Simulation summary

formula, symmetry, system, functional, remark, me* [m_e]
monoclinic Zr2SOH2Br2, Pm, -, r2SCAN+rVV10, -, 1.78
MgZrN2, I41/amd, -, DFT-r2SCAN, -, 0.28
Al2Si4Se11, P-1, -, rev-vdW-DF2, doubtful, 0.29
monoclinic KMgPO4, P2_1/c, -, SG4, -, 0.52
triclinic C2H6N10S2, P-1, -, AK13, doubtful, 4.82
C22F14, P21/c, -3% biaxial strain in the (010) plane, r2SCAN+rVV10, -, 1.95
orthorhombic Sr2PtO4, Cmmm, -, DFT-PBEsol, -, 1.61
Al4BP5, R3m, -, vdW-DF2, -, 0.19
cubic Zn3PbTe4, P-43m, -, DFT-r2SCAN, doubtful: the gap is so narrow that the bands may be inverted, 0.16
LaTlSe2, R-3m, -, mBJ, doubtful, 3.97
tetragonal Si3Ge2Sn, I-4m2, -, DFT-r2SCAN, -, 0.28
RbIBr2, R-3m, +1.2% uniaxial strain along [0001], DFT-r2SCAN, -, 0.85
trigonal CsInCdCl6, P312, -, MS1, -, 0.76
trigonal InAlB2N4, P3m1, -, TASK, -, 0.51
MgSc2S4, R-3m, +1.8% shear strain between [11-20] and [1-100], rev-vdW-DF2, -, 1.41
anti-K2NiF4-type K4OBr2, -, +2% uniaxial strain along [110], vdW-DF-cx, -, 0.40